formula  symmetry  method  lowest optical phonon at the zone centre (negative if imaginary) [cm⁻¹]  mean electronic relative permittivity  long-wavelength refractive index (mean over directions)
YWN3  Ama2, #40  DFT-PBEsol  67.01  7.532  2.744